Simulation summary

B3PW91 run on K2S4SrTh (P2/m) finished: calculated widest gap near the Fermi level = 3.687 eV, calculated gap between filled and empty levels = 3.687 eV
DFT (LDA) run on InSc6Zn (P4/mmm), Cd substitutional on Zn (Cd_Zn), 1 in 4 finished: density of states within about 0.4 eV of the Fermi level = 1.433 states/eV per atom
DFT-PBEsol run on SeTeZn2 (P3m1), neutral vacancy on the Zn sublattice (V_Zn) (site 6 of 8), 48-atom cell, from the pure elements finished: defect formation energy = 1.78 eV
DFT-r2SCAN run on RuIr3Co, (001) film, about 10 Å thick (on the ordered crystal's own axes), with Cu for the outermost Ir finished: density of states within about 0.2 eV of the Fermi level = 1.103 states/eV per atom, spin polarisation near the Fermi level = -11.56 %, largest spin moment on one atom = 1.952 μB
rVV10 run on (10-10)-oriented B8 aluminium phosphide surface, 18.6 Å film finished: work function = 5.85 eV
r2SCAN+SOC run on La2AgCu (P4/mmm) finished: calculated band gap = 0.00 eV
N12 run on SiGe (P21/m), neutral Si vacancy (next to 2 Ge and 2 Si), 48-atom cell finished: calculated gap between filled and empty levels = 0.000 eV
DFT-PBEsol run on Al3PtSi2Y3 (P-62m) finished: volume = 18.9 Å³/atom